{"compound": "rhombohedral GaGeSiAs", "space_group": "R3m", "method": "hybrid DFT (HSE06)", "calculated smallest valence-to-conduction band separation at the same k-point [eV]": 1.47}
{"compound": "Sr2GeO4", "space_group": "I4/mmm", "method": "hybrid DFT (HSE06)", "average volume per atom [Å3/atom]": 12.9}